Calculated properties

undercoordinated Si atom with three O neighbours near the interface in model 3 of SiO2 on Si(001), 3.6 Å into the amorphous SiO2 from interface 2, total charge 0, reaction: Si• + H2S → Si-SH + H by HISS (remark: one path at one site in one model; not checked against measurements) -> EIS relative to neutral DB + H2S(g) 0.06 eV, transition-state energy relative to the isolated neutral dangling bond and gas-phase H2S 0.27 eV, final-state energy relative to the isolated neutral dangling bond and gas-phase H2S 0.07 eV
reaction Ni(PF3)* → Ni* + PF3* on Al-terminated NiAl(100) by rev-vdW-DF2 (remark: this method missed its lab check; only an estimate, as no saddle converged) -> activation barrier relative to the adsorbed reactant 1.15 eV
w-AlN, titanium-magnesium pair (TiAl–MgAl), most stable configuration of each charge state by r2SCAN (remark: its two charges lie on unlike sites or axes; not checked against measurements) -> E(0/−) - E_VBM 3.76 eV, pressure derivative of the (0/-1) level position above the valence-band maximum 13 meV/GPa, pressure coefficient of the depth of the (0/-1) charge transition level below the conduction band edge 29 meV/GPa
NbAl3 (I4/mmm), cobalt at the aluminum position (CoAl), lowest-energy inequivalent site by PBEsol on r²SCAN geometries (remark: not checked against measurements) -> defect formation energy of dissolved Co, chemical potentials fixed by bulk Co and bulk Al 1.15 eV
(0001) face of bare cobalt, ordered monolayer of the thiol C11H22S (R-SH → RS* + ½ H2, R = undec-10-enyl) by BEEF-vdW on rev-vdW-DF2 geometries (remark: this kind of calculation missed its lab check) -> energetically most favorable coverage on a per-molecule basis (out of 3.81, 4.76 and 5.44) 3.81 molecules/nm²
zinc blende ZnTe, zinc monovacancy (V_Zn), q = -2, defect density 1×10²⁰ cm⁻³, without phonon-carrier scattering by PBEsol (partly with r²SCAN force constants) + T-matrix and Boltzmann transport (remark: the same calculation in r2SCAN missed its lab check on dopants that give free carriers; the defect's scattering is probably a little low; a lower structure may have been missed; this charge state may not be the stable one) -> lattice thermal conductivity κL at 200 K 13.2 W/(m K), lattice thermal conductivity κL at 400 K 8.12 W/(m K), lattice thermal conductivity κL at 600 K 5.69 W/(m K)
β-Ga2O3, oxygen-indium pair (O_i–In_Ga), most stable configuration of each charge state by r2SCAN (remark: the pair may not be bound; not checked against measurements) -> P_min (q = 0), lowest principal value of the elastic dipole tensor Pij (P > 0 for expansion) 14.1 eV, P2 (q = 0), elastic dipole tensor eigenvalue with P1 ≤ P2 ≤ P3 (positive for expansion) 19.8 eV, maximum eigenvalue of the elastic dipole tensor Pij for q = 0 (positive = expansive) 20.8 eV
Si vacancy near the interface of HfO2/SiO2 on (110)-oriented Si, 6.5 Å into the Si from interface 4, the lower (110) face of Si against SiO2, at a site bonded to 4 Si by r2SCAN (remark: one site in one model; one charge is only metastable; a nearby site is lower; a lower state of another sort isn't counted; the same calculation in HSE06 missed its lab check) -> defect level (+2/+1) above EV of silicon -0.31 eV, defect level (+1/0) above EV of silicon -0.06 eV
wurtzite-type Zn0.67Mg0.33O(0001) capacitor with Al-terminated IrAl(001) electrodes at zero bias, 8 cation layers, chemically ordered alloy with zigzag chains of the minority cation, CsCl-structured IrAl strained to fit the film, single ferroelectric domain by LDA on r²SCAN+rVV10 geometries (remark: not checked against measurements; the electrode is strained by up to 6.2%; an interface reacted; a band edge is near the Fermi level in r2SCAN+rVV10, so carriers may spill into the film) -> out-of-plane electric field Ez inside the film (negative if antiparallel to P) 3.2 MV/cm
Mo(110) with O occupying threefold hollows at half-monolayer coverage, (2×1), band of the bend of NH bonded to two Mo and N (the higher in wavenumber of 2 such; one mode per cell) at the reacting site after the step N2H4 → NHNH2* + H* (N2H4 dissociates at a bond to H), in-plane cell area of 1.1 nm² by r²SCAN+rVV10 (remark: not checked against measurements; the product may have lower forms) -> infrared band strength per cell for out-of-plane polarisation 0.0 km/mol
hexagonal BN, antisite boron on the nitrogen sublattice (BN), at the measured lattice, charge -1, spin 1/2, about C3v symmetry, nucleus: B with 3 B at 1.57 Å, part of the defect and with the most spin by PBEsol on HSE06 geometries -> isotropic hyperfine parameter a for ¹¹B 29.6 MHz, b(¹¹B) (A∥ = a + 2b) 22.0 MHz, e²qQ/h for ¹¹B 4.62 MHz, spin-up minus spin-down electron count in the atom's Voronoi cell 0.394 electrons
vapor-phase conversion of Al(CH3)2Cl and SiF4 into Al(CH3)ClF and SiF3CH3 by exchange of ligands by transition-state theory with Eckart tunneling on r²SCAN-D4//ωB97X-D3(BJ) (remark: not checked against measurements) -> log10 rate constant (cm3 molecule-1 s-1, 100 °C, high-P limit) -19.9, log10 rate constant (cm3 molecule-1 s-1, 200 °C, high-P limit) -18.8, log10 rate constant (cm3 molecule-1 s-1, 300 °C, high-P limit) -18.1, log10 rate constant (cm3 molecule-1 s-1, 400 °C, high-P limit) -17.6